First-principles data

| Formula | Space group | Functional | Mean high-frequency relative permittivity | Directionally averaged long-wavelength refractive index | Δn (n_e − n_o) |
|---|---|---|---|---|---|
| KHCl2 | I4/mcm, No. 140 | DFT-PBEsol | 2.603 | 1.613 | -0.141 |